Computed values

When In2PbGeTe2 [Cm] is calculated with HSE06+D3(BJ) (remark: doubtful: it includes the strain energy of another functional's geometry), the energy relative to the composition-weighted average of InGeTe and InPbTe in their R-3m forms is -3.300 meV per atom.